Simulation summary

Formula, Space group, System, Functional, Remark, Result
MnCoNi₂(100) surface, "I4/mmm, No. 139", 5.2 Å film, MEAM (force field), -, surface energy 1.89 J/m2
K₂LiSb, "Cmcm, No. 63", "neutral lithium self-interstitial, 32-atom cell, from the pure elements", DFT-HSE06, doubtful: it includes the strain energy of another functional's geometry, formation energy 1.06 eV